DFT-HSE06 gives Ga on As's site near the interface of Al2O3 on In0.5Ga0.5As(110) (3.1 Å into the In0.5Ga0.5As from interface 1, the upper (110) face of In0.5Ga0.5As against Al2O3, at a site bonded to 2 Ga + 2 In) (remark: one site in one model; one charge is only metastable; this method missed its lab check) an ET,vert(+1→0) − EV(In0.5Ga0.5As) of 0.23 eV, a Franck-Condon relaxation energy in charge state 0 after the vertical transition from +1 of 0.31 eV and a configuration-coordinate difference ΔQ between the +1 and 0 charge states of 4.6 amu^½ Å.